Computed values

Calculations on LuLaTa₂O₈ (#3) with DFT-PBE yield a mean distance from the La site to its 6 nearest neighbours of 2.430 Å.

Calculations on Ag₂LaPS₄ (#12) with DFT-PBEsol yield a mean distance from the La site to its 6 nearest neighbours of 2.832 Å.